Q: What does DFT-PBEsol give for triclinic YCuMo2O8 (space group P-1)?
A: The volumetric mass density is 5.208 g/cc, the average distance from each atom to its closest neighbor is 1.854 Å, the cell parameter a is 4.952 Å, the unit-cell edge length b is 5.989 Å, the lattice constant c is 6.004 Å and the mean distance d_avg of the 6 nearest atoms from the Mo site is 1.957 Å.